DFT results

## ordered W0.5Mo0.5C (Pmm2), neutral native C interstitial (C_i), supercell of 32 atoms
DFT (PBEsol) results
displacement d_max of the most displaced host atom: 0.059 Å

## HfTiN2 (P4/mmm), neutral H interstitial, 32-atom cell
DFT (PBE) results
displacement d_max of the most displaced host atom: 0.176 Å

## phenacite-type germanium nitride, Ga substituting for Ge (Ga_Ge), 1 out of 12
r2SCAN meta-GGA results
remark: doubtful: it includes the strain energy of another functional's geometry
substitutional energy: 0.83 eV

## ordered Mg0.5Zn0.5O (11-20) (R3m), 6.5-Å-thick slab
SevenNet-l3i5 (machine-learned potential) results
γ_surf: 1.09 J m-2